Calculated properties

## intermetallic Pt3Pd5 (R-3m)
hybrid DFT (HSE06) results
density of states within about 0.4 eV of the Fermi level: 1.214 states/eV per atom

## intermetallic SrLa3Au4 (P4/mmm), neutral Sr-on-La antisite defect (Sr_{La}) (site 3 of 3), 32 atoms per supercell
DFT (r2SCAN) results
density of states within about 0.4 eV of the Fermi level: 0.723 states/eV per atom

## gold indium tin antimonide (Au4In3Sn3Sb2) (Cm), neutral Sb-on-Au antisite defect (Sb_{Au}) (next to 5 In and 3 Sb), 36 atoms per supercell
DFT-PBEsol results
density of states within about 0.4 eV of the Fermi level: 0.421 states/eV per atom

## zirconium titanium silicide (ZrTiSi) (P31m), Ge on the Si site (Ge_{Si}) (next to 6 Ti and 3 Zr), 1 in every 9 substituted
DFT-PBEsol results
density of states within about 0.4 eV of the Fermi level: 0.793 states/eV per atom

## intermetallic TaNbVW9 (Imm2)
r2SCAN+SOC results
density of states within about 0.4 eV of the Fermi level: 0.399 states/eV per atom
energy of mixing from NbV2W9 and Ta2NbW9 in the Immm structure: 3.418 meV/atom

## TaNbCN (P3m1)
DFT (r2SCAN) results
density of states within about 0.4 eV of the Fermi level: 0.486 states/eV per atom

## intermetallic W3Au (Pm-3n)
optB88-vdW results
density of states within about 0.4 eV of the Fermi level: 0.704 states/eV per atom

## Zr3N2 (Immm), neutral N vacancy, 35-atom cell
DFT (LDA) results
density of states within about 0.4 eV of the Fermi level: 0.483 states/eV per atom

## La2Co (R-3m)
DFT (r2SCAN) results
density of states within about 0.4 eV of the Fermi level: 0.877 states/eV per atom

## Hf3Ti2Pt3 (P63/mcm), neutral Hf interstitial, 32-atom cell
DFT-PBEsol results
density of states within about 0.4 eV of the Fermi level: 0.981 states/eV per atom

## TaSi2 (P3212)
hybrid DFT (HSE06) results
density of states within about 0.4 eV of the Fermi level: 0.246 states/eV per atom

## intermetallic YPd (P2_1/m)
hybrid DFT (HSE06) results
density of states within about 0.4 eV of the Fermi level: 0.527 states/eV per atom